amorphous indium-zinc oxide (1:2 In:Zn), O atom (bonded to 2 In and 2 Zn at 1.90 to 2.26 Å), defect-free, melt-quenched sample 4; r2SCAN (remark: such values missed their lab check; a learned potential made the glass); ¹⁷O quadrupole coupling constant (C_Q): 2.84 MHz; η_Q: 0.34
amorphous Ga2O3, O atom (bonded to 3 Ga; 3.09 Å from the defect) at interstitial H (charge -1; as a hydroxyl; nearest metals Ga at 2.4 Å, Ga at 2.5 Å, Ga at 2.6 Å, Ga at 2.6 Å and Ga at 2.9 Å); HSE06 on r2SCAN geometries (remark: such values missed their lab check; a learned potential made the glass; metals trap two of the electrons; includes a lasting rearrangement of the glass); ¹⁷O quadrupole coupling constant (C_Q): 4.43 MHz
a-InGaZnO (In:Ga:Zn = 4:1:1), O atom (bonded to 3 In; 2.77 Å from the defect) at an O vacancy with one H 2.6 Å away (charge -1; as H on metal; the missing O was bonded to 3 In and 1 Zn; the metals nearest to the vacant site are Ga at 1.7 Å, In at 1.7 Å, In at 2.5 Å, In at 2.9 Å and Zn at 3.2 Å); HSE06 on r2SCAN geometries (remark: such values missed their lab check; a learned potential made the glass; metals trap two of the electrons, and in HSE06 such forms are almost never as stable as charge +1; the sign means little, as η is near 1); ¹⁷O quadrupole coupling constant (C_Q): 3.36 MHz
amorphous Ga-Zn oxide (Ga:Zn = 5:1), O atom (bonded to 3 Ga; 3.74 Å from the defect) at an O vacancy (charge +2; the missing O was bonded to 3 Ga; nearest metals Ga at 1.9 Å, Ga at 2.2 Å, Ga at 2.3 Å, Ga at 3.0 Å and Ga at 3.5 Å); r2SCAN (remark: such values missed their lab check; a learned potential made the glass); ¹⁷O quadrupole coupling constant (C_Q): 3.56 MHz; η_Q: 0.38
a-InGaZnO (In:Ga:Zn = 5:1:6), O atom (bonded to 2 In and 1 Zn; 3.12 Å from the defect) at an O vacancy holding one H (charge -1; as H on metal; the missing O was bonded to 2 In and 1 Ga; nearest metals Ga at 1.6 Å, In at 1.7 Å, In at 2.4 Å, Zn at 3.3 Å and Zn at 3.7 Å); HSE06 on r2SCAN geometries (remark: such values missed their lab check; a learned potential made the glass; it may ionize in a larger cell; metals trap two of the electrons, and in HSE06 such forms are almost never as stable as charge +1); ¹⁷O quadrupole coupling constant (C_Q): 6.31 MHz
a-InGaZnO (In:Ga:Zn = 1:3:2), O atom (bonded to 1 In, 1 Ga and 1 Zn; 3.02 Å from the defect) at an O vacancy with one H 2.5 Å away (charge -1; as H on metal; the missing O was bonded to 2 In, 1 Ga and 1 Zn; the metals nearest to the vacant site are In at 1.8 Å, In at 1.9 Å, Ga at 2.3 Å, Zn at 2.5 Å and Zn at 3.7 Å); LAK on r2SCAN geometries (remark: such values missed their lab check; a learned potential made the glass; metals trap two of the electrons, and in HSE06 such forms are almost never as stable as charge +1); ¹⁷O quadrupole coupling constant (C_Q): 5.08 MHz
amorphous In-Ga-Zn oxide (In:Ga:Zn = 1:4:1), O atom (bonded to 1 In, 1 Ga and 1 Zn; 3.41 Å from the defect) at an O vacancy (charge 0; the missing O was bonded to 2 Ga and 1 Zn; nearest metals Ga at 1.6 Å, Zn at 1.7 Å, Ga at 2.2 Å, Ga at 2.6 Å and In at 3.3 Å); LAK on r2SCAN geometries (remark: such values missed their lab check; a learned potential made the glass); ¹⁷O quadrupole coupling constant (C_Q): -3.73 MHz
amorphous indium-zinc oxide (2:1 In:Zn), O atom (bonded to 3 In and 1 Zn; 3.73 Å from the defect) at an O vacancy holding one H (charge +1; as H on metal; the missing O was bonded to 4 In; nearest metals In at 1.9 Å, In at 2.4 Å, In at 2.4 Å, In at 2.8 Å and Zn at 3.5 Å); r2SCAN (remark: such values missed their lab check; a learned potential made the glass); ¹⁷O quadrupole coupling constant (C_Q): -1.83 MHz; η_Q: 0.87